DFT results

r2SCAN meta-GGA run on a-In-Ga-O (In:Ga = 3:1) containing an F_i defect, per-site values, averaged (remark: a learned potential made the glass; not checked against measurements; a lower hop is often missed; one hop doesn't show how mobile it is) finished: lowest single-hop barrier (charge -1, F moves to another place) = 0.93 eV
ωB97X-D3(BJ) run on silylation Pt(acac)2 + SiH2Cl2 → Pt(SiHCl2)(acac) + acacH in the gas phase, Hacac: acetylacetone (enol), acac: acetylacetonate (remark: an atom bridges the metal and another atom in the product) finished: reaction entropy at 298 K and 1 bar = 42.6 J/(mol K), zero-point contribution to the reaction enthalpy = 2.3 kJ/mol
DFT (PBEsol) run on OH-terminated amorphous HfO2 (6.7 OH nm⁻²), band of the O-H stretch of hydrogen-bonded OH bonded to two Hf (the lower in wavenumber of 2 such; one mode per cell) at the reacting site after the step O-HfCl3* + H2O → O-HfCl2(OH)* + HCl (earlier: HfCl4 binds at O-H and loses Cl as HCl), cell area 1.2 nm² (remark: not checked against measurements; one small patch, and a learned potential made the glass; the product may have lower forms) finished: infrared intensity (per cell, field normal to the surface) = 290 km/mol
r2SCAN meta-GGA run on HfO2:Na (6.25 cat%) in the monoclinic P21/c phase with compensating V_O on 4.69% of sites, zero external stress, random alloy modelled by one Hf30Na2O61 SQS (remark: not checked against measurements) finished: shortest edge of the pseudocubic cell = 5.126 Å, middle edge of the pseudocubic cell = 5.178 Å, longest edge of the pseudocubic cell = 5.309 Å